- CuInSiS4 (space group I-4): r2SCAN+rVV10 density 3.72 g cm⁻³, energy relative to competing phases -11 meV per atom, cohesive energy 4.11 eV/atom
- Ba6Ag5Te9 (space group Cm): r²SCAN density 5.71 g cm⁻³, energy relative to competing phases 60 meV per atom, cohesive energy 3.61 eV/atom, DOS at EF 0.37 per eV per atom
- orthorhombic potassium lanthanum fluoride (space group Pnma, #62): r²SCAN density 4.45 g cm⁻³, energy relative to competing phases -37 meV per atom, cohesive energy 5.41 eV/atom
- tetragonal Ga₁₀ZnPdTi₄ (space group P4/mmm, #123): r²SCAN density 7.26 g cm⁻³, energy relative to competing phases 23 meV per atom, cohesive energy 3.74 eV/atom, DOS at EF 0.29 per eV per atom
- hexagonal SnTi₂N (space group P6₃/mmc, #194): OFR2 density 6.63 g cm⁻³, DOS at EF 0.72 per eV per atom
- trigonal Co₁₀Fe₂Na₃As₃₆ (space group P3̄, #147): r²SCAN density 6.83 g cm⁻³, energy relative to competing phases 4 meV per atom, cohesive energy 3.49 eV/atom, DOS at EF 0.30 per eV per atom
- tetragonal Cu₆KO₈ (space group P4₂/nmc, #137): r²SCAN density 3.37 g cm⁻³, energy relative to competing phases 124 meV per atom, cohesive energy 3.83 eV/atom, DOS at EF 0.23 per eV per atom
- orthorhombic Be₂AsBr (space group Pna2₁, #33): r2SCAN+rVV10 density 3.87 g cm⁻³, energy relative to competing phases 124 meV per atom, cohesive energy 3.50 eV/atom
- tetragonal La₄BaAs₄S (space group I4/mmm, #139): r2SCAN+rVV10 density 5.66 g cm⁻³, energy relative to competing phases 33 meV per atom, cohesive energy 5.37 eV/atom
- cubic MnB₃₁N₃₂ (space group P4̄3m, #215): r²SCAN density 3.60 g cm⁻³, energy relative to competing phases 140 meV per atom, cohesive energy 6.66 eV/atom
- tetragonal Ta₄₉Si₂₃ (space group P422, #89): r²SCAN density 13.58 g cm⁻³, energy relative to competing phases 34 meV per atom, cohesive energy 7.46 eV/atom, DOS at EF 0.58 per eV per atom
- hexagonal ordered InSe₀.₅S₀.₅ (space group P6₃mc, #186): r2SCAN+rVV10 density 5.06 g cm⁻³, energy relative to competing phases 13 meV per atom, cohesive energy 3.44 eV/atom
- orthorhombic Sn₂La₄NF (space group Pmn2₁, #31): r²SCAN density 5.92 g cm⁻³, energy relative to competing phases 111 meV per atom, cohesive energy 5.08 eV/atom, DOS at EF 0.14 per eV per atom
- tetragonal ordered Sr₀.₂Ca₀.₈NiBN (space group P4/n, #85): r2SCAN+rVV10 density 4.66 g cm⁻³, energy relative to competing phases 12 meV per atom, cohesive energy 5.52 eV/atom, DOS at EF 0.12 per eV per atom
- Ti4ON3 (space group R-3m): r²SCAN density 5.41 g cm⁻³, energy relative to competing phases 30 meV per atom, cohesive energy 6.62 eV/atom, DOS at EF 0.42 per eV per atom
- monoclinic AlRbTe₂ (space group C2/c, #15): r2SCAN+rVV10 density 4.06 g cm⁻³, energy relative to competing phases 23 meV per atom, cohesive energy 3.34 eV/atom
- tetragonal AlMn₉ (space group P4/m, #83): r²SCAN density 6.09 g cm⁻³, energy relative to competing phases 29 meV per atom, cohesive energy 3.31 eV/atom, DOS at EF 0.52 per eV per atom
- KPdVO4 (space group P-1): r2SCAN+rVV10 density 4.23 g cm⁻³, cohesive energy 5.01 eV/atom
- monoclinic CuZr₂As (space group P2₁/m, #11): r²SCAN density 7.39 g cm⁻³, energy relative to competing phases 18 meV per atom, cohesive energy 5.35 eV/atom, DOS at EF 0.66 per eV per atom
- cubic ZnBi₁₂O₂₀ (space group I23, #197): r2SCAN+rVV10 density 9.57 g cm⁻³, energy relative to competing phases 52 meV per atom, cohesive energy 3.99 eV/atom, DOS at EF 0.53 per eV per atom
- cubic scandium monotelluride (space group Fm3̄m, #225): r2SCAN+rVV10 density 5.70 g cm⁻³, cohesive energy 4.65 eV/atom, DOS at EF 0.726 per eV per atom; vs observed: ScTe (hexagonal, P63/mmc): density 5.65 g/cm³ (298 K)
- trigonal Zr₁₉N₂₀ (space group P3̄m1, #164): r²SCAN density 7.04 g cm⁻³, energy relative to competing phases 55 meV per atom, cohesive energy 7.10 eV/atom, DOS at EF 0.10 per eV per atom
- rhombohedral ordered Hg₀.₅Cd₀.₅Se₀.₅S₀.₅ (space group R3m, #160): r2SCAN+rVV10 density 6.53 g cm⁻³, energy relative to competing phases 37 meV per atom, cohesive energy 2.45 eV/atom
- rhombohedral Zn₁₃La₂K₂ (space group R3̄m, #166): r2SCAN+rVV10 density 5.77 g cm⁻³, cohesive energy 2.06 eV/atom, DOS at EF 0.411 per eV per atom